Calculated properties

Within DFT (PBEsol), Sr$_2$CuO$_3$ [#71] is found to have a density of states within about 0.2 eV of the Fermi energy of 0.116 states/eV per atom. Si$_2$GeSn [#166] was studied in DFT (PBEsol), where its density of states within about 0.2 eV of the Fermi energy equals 0.042 states/eV per atom. V$_5$Ru [#65] (+0.75% equibiaxial strain in (100)) was studied in optB88-vdW, where its density of states within about 0.2 eV of the Fermi energy equals 0.970 states/eV per atom. Within r2SCAN meta-GGA, Mo$_2$C [#164] is found to have a density of states within about 0.2 eV of the Fermi energy of 0.467 states/eV per atom and a Fermi-surface average of v$_F$ of 6.504 10⁵ m/s. Cu3Au-type ScIr$_3$ was studied in DFT (PBEsol), where its density of states within about 0.2 eV of the Fermi energy equals 1.016 states/eV per atom and its Fermi-surface average of v$_F$ equals 4.058 10⁵ m/s. Within DFT-LDA, Co$_2$SiGe$_2$ [#164] is found to have a density of states within about 0.2 eV of the Fermi energy of 0.475 states/eV per atom. Within LAK, beta-Sn [I41/amd] (+0.8% biaxial strain in the (100) plane) is found to have a density of states within about 0.2 eV of the Fermi energy of 0.483 states/eV per atom, a Fermi-surface average of v$_F$ of 12.41 10⁵ m/s, an elastic strain energy of 0.954 meV per atom and a mean in-plane stress σ$_∥$ (positive = tensile) of 0.615 GPa. Within DFT-LDA, MgZr3Ti2 [P4/mmm] is found to have a density of states within about 0.2 eV of the Fermi energy of 1.062 states/eV per atom. TaPt [#129] was studied in DFT (PBEsol), where its density of states within about 0.2 eV of the Fermi energy equals 0.466 states/eV per atom and its Fermi-surface average of v$_F$ equals 5.559 10⁵ m/s. Within DFT (PBEsol), Y$_5$Ag [#123] is found to have a density of states within about 0.2 eV of the Fermi energy of 1.441 states/eV per atom, an isotropic shear modulus μ (Hill approximation) of 25.31 GPa, an E$_{Hill}$ of 64.49 GPa, an elastic stiffness coefficient c$_{11}$ of 82.14 GPa, an elastic stiffness coefficient c$_{12}$ of 23.72 GPa and an elastic stiffness coefficient c$_{13}$ of 37.64 GPa. NbMoGe4 [C2/m] was studied in r2SCAN+SOC, where its density of states within about 0.2 eV of the Fermi energy equals 0.294 states/eV per atom. Within optB86b-vdW, AgCu$_2$SbTe$_4$ [#121] (at a pressure of 2 GPa) is found to have a density of states within about 0.2 eV of the Fermi energy of 0.207 states/eV per atom. Zn$_2$PdNi [#123] was studied in r2SCAN meta-GGA (remark: doubtful), where its density of states within about 0.2 eV of the Fermi energy equals 0.275 states/eV per atom and its Fermi-surface average of v$_F$ equals 7.094 10⁵ m/s. CuAl$_7$ [#2] (at the lattice parameters of AgAl$_7$) was studied in SCAN, where its density of states within about 0.2 eV of the Fermi energy equals 0.347 states/eV per atom. Within HSE06 hybrid DFT, TaNiAl [#187] is found to have a density of states within about 0.2 eV of the Fermi energy of 0.588 states/eV per atom and a Fermi-surface average of v$_F$ of 2.859 10⁵ m/s. Within BEEF-vdW, In4NP3 [R3m] (+2% biaxial strain in the (0001) plane) (remark: doubtful: the average over energy may be far from the value at the Fermi level itself, and can even change the other way) is found to have a density of states within about 0.2 eV of the Fermi energy of 0.055 states/eV per atom. Within r2SCAN meta-GGA, PtAu$_3$ [#123] is found to have a density of states within about 0.2 eV of the Fermi energy of 0.375 states/eV per atom, a Fermi-surface average of v$_F$ of 8.745 10⁵ m/s, an isotropically averaged Drude plasma energy of 7.108 eV, a basal-plane Drude plasma energy ħω_p of 7.140 eV, a c-axis Drude plasma frequency of 7.042 eV and a ρ × λ (directional average) of 9.282 10⁻¹⁶ Ω m². ErPtBi [#216] was studied in HSE06 hybrid DFT, where its density of states within about 0.2 eV of the Fermi energy equals 0.030 states/eV per atom, its spin polarization near E$_F$ equals -8.45 % and its maximum local spin moment equals 3.022 μ_B. VRu2Si [Fm-3m] was studied in DFT (PBEsol) (remark: not the ground state), where its density of states within about 0.2 eV of the Fermi energy equals 0.839 states/eV per atom, its Fermi-surface average of v$_F$ equals 2.031 10⁵ m/s, its spin polarization near E$_F$ equals 70.19 % and its maximum local spin moment equals 0.798 μ_B. Within GAM, La$_2$Ge$_2$Se [#166] is found to have a density of states within about 0.2 eV of the Fermi energy of 0.498 states/eV per atom. GaSe [#225] was studied in v2-sregTM, where its density of states within about 0.2 eV of the Fermi energy equals 0.415 states/eV per atom and its Fermi-surface average of v$_F$ equals 9.639 10⁵ m/s. InAl$_2$ [#166] was studied in r2SCAN+SOC, where its density of states within about 0.2 eV of the Fermi energy equals 0.352 states/eV per atom. Si5C [P3m1] (at 2 GPa) was studied in HSE06 hybrid DFT, where its density of states within about 0.2 eV of the Fermi energy equals 0.021 states/eV per atom. LiMgCuSn [#216] was studied in HSE06 hybrid DFT, where its density of states within about 0.2 eV of the Fermi energy equals 0.146 states/eV per atom, its isotropic shear modulus μ (Hill approximation) equals 32.22 GPa, its E$_{Hill}$ equals 81.88 GPa, its elastic stiffness coefficient c$_{11}$ equals 77.30 GPa, its elastic stiffness coefficient c$_{12}$ equals 50.60 GPa and its elastic stiffness coefficient c$_{44}$ equals 57.28 GPa.